Simulation summary

Formula & System & Theory & Remark & Result \\
\hline
monoclinic ZrO$_{2}$ (P21/c) & epitaxially strained to the (101) plane of the polar phase at +2% biaxial strain, in its own lowest-energy orientation & HSE06 on r²SCAN+rVV10 geometries & not checked against measurements & relative energy with respect to the ferroelectric Pca2_1 film 7.5 meV per formula unit \\
Ge(111), with one H on each top Ge atom & etch step (*Ge)SiBr3 + HCl(g) → *GeH + SiBr3Cl(g) (HCl breaking the last Si-Ge back bond), 1.25 nm² cell & transition-state theory on HSE06-D3(BJ)//r²SCAN+rVV10 with a ωB97M-V cluster correction & r2SCAN+rVV10 missed its lab check on barriers & log10(r/s⁻¹) for barrier crossing per vacant site from the gas at 1 Torr and 25 °C -33.4; log10(r/s⁻¹) for barrier crossing per vacant site from the gas at 1 Torr and 250 °C -17.9; log10(r/s⁻¹) for barrier crossing per vacant site from the gas at 1 Torr and 600 °C -9.5; log₁₀[k(25 °C)/s⁻¹] for reaction from the adsorbed complex -28.4; log₁₀[k(250 °C)/s⁻¹] for reaction from the adsorbed complex -11.6 \\
B1 MgO & pair made of a Mg vacancy and an Al atom occupying a Mg lattice site, charge +1, spin 1, about C2v symmetry, nucleus: Mg with 6 O at 2.01 to 2.23 Å, 2.23 Å from the atom with the most spin, mean of 2 alike & PBEsol on HSE06 geometries & - & e²qQ/h for ²⁵Mg 2.86 MHz; spin-up minus spin-down electron count in the atom's Voronoi cell 0.006 electrons \\
amorphous GeS$_{2}$ network & one triplet O2 molecule, single-cell bottleneck, center-to-nearest-atom distance 2.42 Å in the pristine glass, closest approach 2.88 Å between O and S, evaluated at the transition state & r²SCAN+rVV10 & a learned potential made the glass; the search can miss sites where the gas takes an electron or reacts; one of the path's saddles is unconfirmed, so the barrier may be too low & highest harmonic normal-mode frequency of the gas species with the glass network fixed 1600 cm⁻¹; rigid-host harmonic frequency ω of guest mode 2 (in descending order of frequency) 170 cm⁻¹; 3rd highest harmonic vibrational wavenumber of the guest in the rigid glass 150 cm⁻¹; 4th highest harmonic vibrational wavenumber of the guest in the rigid glass 140 cm⁻¹; 5th highest harmonic vibrational wavenumber of the guest in the rigid glass 140 cm⁻¹ \\
bare monoclinic-phase HfO$_{2}$ (001) substrate & C atom (bonded to 3 H and Al; one of 2 alike) of intact adsorbed AlMe2(OiPr), coverage 0.95 × 10¹⁴ cm⁻² & r²SCAN ΔSCF on r²SCAN+rVV10 geometries & its lab check passed, but had no case like this; the surface is metastable, as it has a lower form; at best metastable, as a reacted form is lower; a bond of the surface opens & BE(C 1s) relative to E$_{vac}$ of the surface prior to adsorption (single-line experimental calibration) 288.49 eV \\
F diffusion in bulk fcc Cu & - & RPBE & the same calculation in r2SCAN missed its lab check & migration barrier of the F_Cu–V_Cu complex 0.91 eV; interstitial F migration barrier 0.16 eV \\
reaction step from WCl$_{5}$* and AlH$_{3}$Cl* to WHCl$_{5}$* and AlH$_{2}$Cl* on the W(110) facet & - & harmonic transition-state theory on rev-vdW-DF2 & this method missed its lab check on barriers; a pose with a barely broken bond is lower; the path's real top is probably higher; only an estimate, as no saddle converged & 300 °C reverse rate constant per site at unit coverages, log10(k/s⁻¹) 13.1 \\
I-substituted R3m InGaZnO$_{4}$ (O-site fraction 1.56%, dopant density 7.7×10²⁰ cm⁻³) & Ga and Zn separated into different layers, periodic neutral dopants, 1Ga+3Zn neighbor site, undoped r2SCAN lattice parameters, w/o SOC & r²SCAN & not checked against measurements & mean energy of the I p level in the valence band relative to the VBM -0.07 eV; bottom of the I p level in the valence band (above the valence band edge) -0.12 eV; I p level top in the VB, measured from the VBM -0.04 eV; filling of the I p level in the valence band 100 %; share on I of the I p level in the valence band 28 % \\
InGaZnO$_{4}$ (R3m) containing 1.4×10²¹ cm⁻³ of Lu_Ga defects (11.1% of Ga sites) & Ga and Zn ordered into separate layers, periodic impurities in the neutral charge state, lattice vectors from r2SCAN before doping, SOC off & TASK on r²SCAN geometries & not checked against measurements & root-mean-square matrix element for electron scattering by dopants, multiplied by the cell volume, at wavevector transfer 0.73 Å⁻¹ and 1.51 eV from the band edge 54 eV Å³ \\
atomic hydrogen adsorbed on the Al-terminated (110) surface of Al$_{3}$Ti with 11.4 preadsorbed carbon atoms per nm² & in-plane cell area 1.4 nm² & rev-vdW-DF2 & this method missed its lab check on clean surfaces; the surface itself rearranges; may include a further rebuilding of the surface & reaction energy of formation from gaseous H$_{2}$ -0.65 eV; weakening of adsorption relative to the clean surface (positive if weaker) -0.50 eV \\
Al(CH3CH(CH2)CH3)(Me-amd) adsorbed on Al/Cu-terminated θ-CuAl2(101) & Me-amd: N,N'-dimethylacetamidinate & optB88-vdW//rev-vdW-DF2 & the same calculation in rev-vdW-DF2 missed its lab check & formation energy taking Al(s), CH$_{4}$(g), NH$_{3}$(g) and H$_{2}$(g) as the reference states 4.22 eV \\
polar o-ZrO$_{2}$ co-doped on the cation sublattice with Sr (6.25%) and Ta (12.5%) & zero stress, single Zr$_{26}$Ta$_{4}$Sr$_{2}$O$_{64}$ SQS cell, homogeneous polarization switching with polar and spacer layers interchanged & r²SCAN+rVV10 & the band's highest image may be no saddle; another path to the same state is lower & volume per cation site (TS) 36.44 Å^3; calculated bandgap (at the transition state) 4.2 eV \\